{"formula": "Cr6PdPtN2", "sg": "Fm-3m", "xc": "r2SCAN", "remark": "doubtful: the cell and its end members may not have kept one structure", "energy of mixing from Cr3PtN and Cr3PdN in the Pm-3m structure [meV/atom]": -0.568}